r²SCAN-L run on CoFe in R-3m, no. 166 finished: DOS within ~0.4 eV of EF = 0.689 states/eV per atom, spin polarization near the Fermi level = -61.25 %, largest local magnetic moment (spin contribution) = 2.812 μB; vs lab value: CoFe (Pm-3m): ordered moment 2.9 μB (for Fe)
r²SCAN run on ordered In0.2Ga0.8Sb in I-4, no. 82, (100) face, 19.6 Å film finished: surface formation energy = 0.74 J/m²
MACE-MPA-0 (machine-learned potential) run on BaIn2Ir in Cmcm, no. 63, (001) face, 12.1 Å film finished: surface formation energy = 0.66 J/m²
WC run on AsFe3 in Pm-3m, no. 221 finished: net spin moment = 1.56 Bohr magnetons per atom
GGA-PBEsol run on monoclinic wolframite-type CuO4W in P2/c, no. 13, (010) face, 16.6 Å film (remark: not the ground state; doubtful: two programs disagree under PBEsol) finished: surface formation energy = 0.89 J/m²
TM run on Br3I5O6W4 in P1, no. 1 (remark: doubtful: it includes the strain energy of another functional's geometry) finished: E_form = -1.23 eV/atom
HSE run on Al2InIr3 in P4/mmm, no. 123, (110) face, 4.2 Å film (remark: doubtful: it includes the strain energy of another functional's geometry) finished: surface formation energy = 2.26 J/m²
HSE run on BaBi2O6 in P-31m, no. 162, (10-11) face, 7.4 Å film finished: surface formation energy = 0.64 J/m²
HISS run on full-Heusler Co2FeSi, cadmium-for-iron substitution, 1 in 8 finished: DOS within ~0.4 eV of EF = 0.144 states/eV per atom, spin polarization near the Fermi level = 48.74 %, cell spin magnetic moment = 42 μB, largest local magnetic moment (spin contribution) = 3.328 μB
HSE run on Cu2IrRu3 in P-3m1, no. 164 finished: E_form = 0.17 eV/atom
HSE run on LaSb2Ti in P4/nmm, no. 129, neutral titanium-on-lanthanum antisite, 32-atom cell finished: DOS within ~0.4 eV of EF = 0.527 states/eV per atom
r²SCAN+rVV10 run on CoFeNi4S8 in I-4m2, no. 119, neutral sulfur monovacancy (next to 1 Co and 3 Ni), 28-atom cell finished: DOS within ~0.4 eV of EF = 0.576 states/eV per atom
rMS-RPBEl run on ordered SrS0.2Se0.8 in I4/mmm, no. 139 (remark: doubtful) finished: electron band mass = 0.40 m₀
v2-sregTM run on CoGeMn in P63/mmc, no. 194, vanadium-for-manganese substitution, 16.7% V (remark: doubtful) finished: DOS within ~0.4 eV of EF = 0.786 states/eV per atom, spin polarization near the Fermi level = -9.70 %, cell spin magnetic moment = 14.71 μB, largest local magnetic moment (spin contribution) = 2.699 μB
PET-OMAD-S (machine-learned potential) run on YMoN3 in C2/c, (001) surface, 11.5 Å film finished: surface formation energy = 1.45 J/m²
LDA run on NpPd2Ge2 in I4/mmm, (100) surface, 6.2 Å film finished: electron work function = 4.31 eV